compound & case & functional & remark & result \\
\hline
polar o-phase (Pca21) Hf$_{0.5}$Zr$_{0.5}$O$_{2}$ (111) layer between two grounded Pt (111) contacts & 6 cation planes thick, ordered alloy, fcc Pt strained to fit the film, abrupt single-domain model, polarization counted from cubic fluorite, polarized from bottom to top, with one O vacancy just above cation plane 1 from the bottom (by its place in the cubic fluorite), on a site that is fourfold in the bulk, one per 45 Å², neutral cell, planes counted from the interface that the polarization points away from & r²SCAN+rVV10 & not checked against measurements; an electrode reconstructed & out-of-plane polar cation–anion displacement in cation layer 1 -0.20 Å; out-of-plane polar cation–anion displacement in cation layer 2 0.16 Å; out-of-plane polar cation–anion displacement in cation layer 3 0.16 Å; out-of-plane polar cation–anion displacement in cation layer 4 0.18 Å; out-of-plane polar cation–anion displacement in cation layer 5 0.17 Å; out-of-plane polar cation–anion displacement in cation layer 6 0.23 Å \\
polar o-phase (Pca21) Hf$_{0.5}$Zr$_{0.5}$O$_{2}$ (111) layer between two grounded Rh (111) contacts & 4 cation layers, ordered alloy, fcc Rh strained to match the film, abrupt interfaces, single domain, polarization referenced to cubic fluorite, layers numbered along the polarization direction & r²SCAN+rVV10 & not checked against measurements & out-of-plane polar cation–anion displacement in cation layer 1 0.15 Å; out-of-plane polar cation–anion displacement in cation layer 2 0.19 Å; out-of-plane polar cation–anion displacement in cation layer 3 0.17 Å; out-of-plane polar cation–anion displacement in cation layer 4 0.23 Å \\
short-circuited Ru(0001)/Pca2_1-Hf$_{0.5}$Zr$_{0.5}$O$_{2}$(111)/Ru(0001) heterostructure & 6 cation planes thick, ordered alloy, hcp Ru strained to fit the film, abrupt single-domain model, polarization counted from cubic fluorite, polarized from bottom to top, with one added O atom just above cation plane 5 from the bottom (by its place in the cubic fluorite), one per 45 Å², neutral cell, planes counted from the interface that the polarization points away from & r²SCAN+rVV10 & not checked against measurements & out-of-plane polar cation–anion displacement in cation layer 1 0.14 Å; out-of-plane polar cation–anion displacement in cation layer 2 0.17 Å; out-of-plane polar cation–anion displacement in cation layer 3 0.16 Å; out-of-plane polar cation–anion displacement in cation layer 4 0.17 Å; out-of-plane polar cation–anion displacement in cation layer 5 0.19 Å; out-of-plane polar cation–anion displacement in cation layer 6 0.19 Å \\
a shorted capacitor of wurtzite AlN (0001) between Ti-ended TiC(111) electrodes & 8 cation planes thick, rock-salt TiC strained to fit the film, abrupt single-domain model, planes counted from the interface that the polarization points away from & r²SCAN+rVV10 & not checked against measurements & out-of-plane polar cation–anion displacement in cation layer 1 0.59 Å; out-of-plane polar cation–anion displacement in cation layer 2 0.60 Å; out-of-plane polar cation–anion displacement in cation layer 3 0.60 Å; out-of-plane polar cation–anion displacement in cation layer 4 0.60 Å; out-of-plane polar cation–anion displacement in cation layer 5 0.60 Å; out-of-plane polar cation–anion displacement in cation layer 6 0.60 Å \\
short-circuited Ru(0001)/Pca2_1-HfO$_{2}$(111)/Ru(0001) heterostructure & 4 cation planes thick, hcp Ru strained to fit the film, abrupt single-domain model, polarization counted from cubic fluorite, planes counted from the interface that the polarization points away from & r²SCAN+rVV10 & not checked against measurements & out-of-plane polar cation–anion displacement in cation layer 1 0.16 Å; out-of-plane polar cation–anion displacement in cation layer 2 0.19 Å; out-of-plane polar cation–anion displacement in cation layer 3 0.18 Å; out-of-plane polar cation–anion displacement in cation layer 4 0.23 Å \\
parallel-plate capacitor of wurtzite-type GaN(0001) with both Au(111) plates grounded & 8 cation layers, mismatch taken up by straining the fcc Au, abrupt interfaces, no domain walls, layers counted from the electrode the polarization points away from & r²SCAN+rVV10 & not checked against measurements & out-of-plane polar cation–anion displacement in cation layer 1 0.59 Å; out-of-plane polar cation–anion displacement in cation layer 2 0.62 Å; out-of-plane polar cation–anion displacement in cation layer 3 0.62 Å; out-of-plane polar cation–anion displacement in cation layer 4 0.62 Å; out-of-plane polar cation–anion displacement in cation layer 5 0.62 Å; out-of-plane polar cation–anion displacement in cation layer 6 0.62 Å \\
parallel-plate capacitor of wurtzite-type GaN(0001) with both Ni(111) plates grounded & 8 cation layers, mismatch taken up by straining the fcc Ni, abrupt interfaces, no domain walls, layers counted from the electrode the polarization points away from & r²SCAN+rVV10 & not checked against measurements & out-of-plane polar cation–anion displacement in cation layer 1 0.66 Å; out-of-plane polar cation–anion displacement in cation layer 2 0.64 Å; out-of-plane polar cation–anion displacement in cation layer 3 0.65 Å; out-of-plane polar cation–anion displacement in cation layer 4 0.65 Å; out-of-plane polar cation–anion displacement in cation layer 5 0.65 Å; out-of-plane polar cation–anion displacement in cation layer 6 0.65 Å \\
parallel-plate capacitor of wurtzite-type Al$_{0.67}$Sc$_{0.33}$N(0001) with both Pt(111) plates grounded & 8 cation planes thick, ordered alloy with zigzag chains of the rarer cation, at +1% biaxial strain, fcc Pt strained to fit the film, abrupt single-domain model, planes counted from the interface that the polarization points away from & r²SCAN+rVV10 & not checked against measurements & out-of-plane polar cation–anion displacement in cation layer 1 0.41 Å; out-of-plane polar cation–anion displacement in cation layer 2 0.48 Å; out-of-plane polar cation–anion displacement in cation layer 3 0.48 Å; out-of-plane polar cation–anion displacement in cation layer 4 0.47 Å; out-of-plane polar cation–anion displacement in cation layer 5 0.48 Å; out-of-plane polar cation–anion displacement in cation layer 6 0.47 Å \\
P4mm KNbO$_{3}$(001) ferroelectric capacitor with SrO-terminated SrMoO$_{3}$(001) top and bottom electrodes in short circuit & 17 cation planes thick, ending in NbO2, cubic perovskite SrMoO3 strained to fit the film, abrupt single-domain model, planes counted from the interface that the polarization points away from & r²SCAN+rVV10 & not checked against measurements & out-of-plane polar cation–anion displacement in cation layer 1 0.20 Å; out-of-plane polar cation–anion displacement in cation layer 2 0.12 Å; out-of-plane polar cation–anion displacement in cation layer 3 0.15 Å; out-of-plane polar cation–anion displacement in cation layer 4 0.09 Å; out-of-plane polar cation–anion displacement in cation layer 5 0.13 Å; out-of-plane polar cation–anion displacement in cation layer 6 0.08 Å \\
CoSi$_{2}$/AlN/CoSi$_{2}$ stack in short circuit ((0001)-oriented wurtzite film, Co-terminated (001) electrodes) & 8 cation planes thick, fluorite-type CoSi2 strained to fit the film, abrupt single-domain model, planes counted from the interface that the polarization points away from & r²SCAN+rVV10 & not checked against measurements; an electrode reconstructed & out-of-plane polar cation–anion displacement in cation layer 1 0.55 Å; out-of-plane polar cation–anion displacement in cation layer 2 0.56 Å; out-of-plane polar cation–anion displacement in cation layer 3 0.57 Å; out-of-plane polar cation–anion displacement in cation layer 4 0.57 Å; out-of-plane polar cation–anion displacement in cation layer 5 0.57 Å; out-of-plane polar cation–anion displacement in cation layer 6 0.57 Å \\
MFM capacitor at 0 V (ferroelectric: tetragonal P4mm PbTiO$_{3}$ (001), both electrodes: Pd (001)) & 17 cation planes thick, ending in TiO2, fcc Pd strained to fit the film, abrupt single-domain model, planes counted from the interface that the polarization points away from & r²SCAN+rVV10 & not checked against measurements & out-of-plane polar cation–anion displacement in cation layer 1 0.27 Å; out-of-plane polar cation–anion displacement in cation layer 2 0.32 Å; out-of-plane polar cation–anion displacement in cation layer 3 0.28 Å; out-of-plane polar cation–anion displacement in cation layer 4 0.35 Å; out-of-plane polar cation–anion displacement in cation layer 5 0.27 Å; out-of-plane polar cation–anion displacement in cation layer 6 0.35 Å \\
a shorted capacitor of wurtzite AlN (0001) between SrO-ended SrIrO3(001) electrodes & 8 cation planes thick, cubic perovskite SrIrO3 strained to fit the film, abrupt single-domain model, planes counted from the interface that the polarization points away from & r²SCAN+rVV10 & not checked against measurements; an electrode reconstructed & out-of-plane polar cation–anion displacement in cation layer 1 0.52 Å; out-of-plane polar cation–anion displacement in cation layer 2 0.52 Å; out-of-plane polar cation–anion displacement in cation layer 3 0.54 Å; out-of-plane polar cation–anion displacement in cation layer 4 0.54 Å; out-of-plane polar cation–anion displacement in cation layer 5 0.54 Å; out-of-plane polar cation–anion displacement in cation layer 6 0.54 Å \\
parallel-plate capacitor of wurtzite-type GaN(0001) with both Cr(110) plates grounded & 8 cation planes thick, bcc Cr strained to fit the film, single domain, planes counted from the interface that the polarization points away from & r²SCAN+rVV10 & not checked against measurements; an interface reacted & out-of-plane polar cation–anion displacement in cation layer 1 1.18 Å; out-of-plane polar cation–anion displacement in cation layer 2 0.65 Å; out-of-plane polar cation–anion displacement in cation layer 3 0.66 Å; out-of-plane polar cation–anion displacement in cation layer 4 0.66 Å; out-of-plane polar cation–anion displacement in cation layer 5 0.66 Å; out-of-plane polar cation–anion displacement in cation layer 6 0.66 Å \\
polar o-phase (Pca21) Hf$_{0.5}$Zr$_{0.5}$O$_{2}$ (111) layer between two grounded Mo (111) contacts & 6 cation planes thick, ordered alloy, bcc Mo strained to fit the film, abrupt single-domain model, polarization counted from cubic fluorite, planes counted from the interface that the polarization points away from & r²SCAN+rVV10 & not checked against measurements; the electrode is strained by up to 7.2% & out-of-plane polar cation–anion displacement in cation layer 1 0.18 Å; out-of-plane polar cation–anion displacement in cation layer 2 0.19 Å; out-of-plane polar cation–anion displacement in cation layer 3 0.19 Å; out-of-plane polar cation–anion displacement in cation layer 4 0.19 Å; out-of-plane polar cation–anion displacement in cation layer 5 0.19 Å; out-of-plane polar cation–anion displacement in cation layer 6 0.25 Å \\
a shorted capacitor of wurtzite Al0.67Sc0.33N (0001) between Al(111) electrodes & 8 cation planes thick, ordered alloy with zigzag chains of the rarer cation, fcc Al strained to fit the film, abrupt single-domain model, with 1/3 N added for each outermost cation at its top interface, polarized away from the top interface, planes counted from the interface that the polarization points away from & r²SCAN+rVV10 & not checked against measurements; an electrode reconstructed & out-of-plane polar cation–anion displacement in cation layer 1 0.49 Å; out-of-plane polar cation–anion displacement in cation layer 2 0.52 Å; out-of-plane polar cation–anion displacement in cation layer 3 0.52 Å; out-of-plane polar cation–anion displacement in cation layer 4 0.51 Å; out-of-plane polar cation–anion displacement in cation layer 5 0.51 Å; out-of-plane polar cation–anion displacement in cation layer 6 0.51 Å \\
P4mm PbTiO$_{3}$(001) ferroelectric capacitor with SrO-terminated SrRuO$_{3}$(001) top and bottom electrodes in short circuit & 17 cation planes thick, ending in TiO2, cubic perovskite SrRuO3 strained to fit the film, abrupt single-domain model, with Hf in place of all the outermost cations at its top interface, polarized toward the top interface, planes counted from the interface that the polarization points away from & r²SCAN+rVV10 & not checked against measurements & out-of-plane polar cation–anion displacement in cation layer 1 0.23 Å; out-of-plane polar cation–anion displacement in cation layer 2 0.26 Å; out-of-plane polar cation–anion displacement in cation layer 3 0.22 Å; out-of-plane polar cation–anion displacement in cation layer 4 0.26 Å; out-of-plane polar cation–anion displacement in cation layer 5 0.22 Å; out-of-plane polar cation–anion displacement in cation layer 6 0.26 Å \\